Simulation summary

Q: What does DFT (r2SCAN) give for NaCaI3 (space group R-3)?
A: The crystallographic density Dx is 3.72 g/cm3, the decomposition energy ΔEd (compound minus competing phases) is 17 meV atom⁻¹ and the crystal binding energy relative to isolated atoms is 3.08 eV atom⁻¹.

Q: What does DFT (r2SCAN) give for CrSi2 (chromium disilicide) (space group I4/mmm, #139)?
A: The crystallographic density Dx is 5.16 g/cm3, the decomposition energy ΔEd (compound minus competing phases) is -123 meV atom⁻¹, the crystal binding energy relative to isolated atoms is 4.54 eV atom⁻¹ and the Fermi-level density of states is 0.05 per eV per atom.
Measurements on CrSi2 (C40, P6222) find a density of 4.91 g/cm³.